Task: estimate the r2SCAN+rVV10 result for CsH4BO4 in C2.
Answer: net magnetic moment μ 0.0 μ_B/atom

Task: estimate the r²SCAN result for ScMn2Ni4Si2 in I4/mmm.
Answer: net magnetic moment μ 0.0 μ_B/atom

Q: What does HSEsol give for KHgP in P6<sub>3</sub>/mmc?
A: The net magnetic moment μ is 0.0 μ_B/atom.

Task: estimate the r2SCAN+rVV10 result for ErHTe in P-6m2 (remark: 4f moments left out).
Answer: net magnetic moment μ 0.0 μ_B/atom

Q: What does r²SCAN give for ε-Ag<sub>2</sub>V<sub>4</sub>O<sub>11</sub> in C2/m?
A: The net magnetic moment μ is 0.0 μ_B/atom.

Q: What does r2SCAN+U+rVV10 give for CsNiWCl6 in P3m1 (remark: the magnetic order is undecided)?
A: The net magnetic moment μ is 0.0 μ_B/atom.

Q: What does HSE06+D3 give for Pt<sub>4</sub>S<sub>3</sub>Br<sub>2</sub> in I-4m2?
A: The net magnetic moment μ is 0.0 μ_B/atom.

Task: estimate the r²SCAN result for Li<sub>2</sub>LuAg in F-43m.
Answer: net magnetic moment μ 0.0 μ_B/atom

Task: estimate the PBE result for YB<sub>2</sub>C<sub>2</sub> in I4/mcm.
Answer: net magnetic moment μ 0.0 μ_B/atom

Task: estimate the r2SCAN+U result for Rb<sub>2</sub>LiCoF<sub>6</sub> in Fm-3m.
Answer: net magnetic moment μ 0.0 μ_B/atom

Q: What does r²SCAN give for CsMnFe<sub>2</sub>F<sub>9</sub> in Cmmm?
A: The net magnetic moment μ is 0.4 μ_B/atom.

Task: estimate the r2SCAN+rVV10 result for YH<sub>2</sub>Cl in P2<sub>1</sub>/m.
Answer: net magnetic moment μ 0.0 μ_B/atom